First-principles data

| Crystal | Case | Functional | Remark | Maxwellian EII rate coefficient at kT_e = 2 eV [m³/s] | Maxwellian EII rate coefficient at kT_e = 3 eV [m³/s] | Maxwellian EII rate coefficient at kT_e = 5 eV [m³/s] | Maxwellian EII rate coefficient at kT_e = 10 eV [m³/s] |
|---|---|---|---|---|---|---|---|
| gaseous ReO2Br | name: bromodioxorhenium | binary-encounter-Bethe (BEB) theory on Hartree-Fock orbitals with an ωB97M-V threshold | not checked against measurements; Hartree-Fock's electronic state may differ from DFT's | 1.6e-16 | 1.5e-15 | 1.1e-14 | 6.2e-14 |